Formula  Symmetry  Functional  Remark  Result
tetragonal Zn5ZrSc4  P4/mmm  r2SCAN  metallic, and in good metals electrons carry most of the heat  B/G 1.76; longitudinal elastic wave velocity (vl) 5.35 km s⁻¹; transverse sound velocity 3.04 km s⁻¹; average elastic wave velocity vm 3.38 km s⁻¹; Debye temperature θD 381 K; lower limit of lattice thermal conductivity 0.91 W m⁻¹ K⁻¹
monoclinic PaTmSe4  C2/m  r2SCAN+rVV10  -  hole effective mass at 7 degrees from the direction perpendicular to the ab plane 0.41 m_e; m*h,b 0.67 m_e; valence-band hole effective mass at an angle of 7° to a 2.2 m_e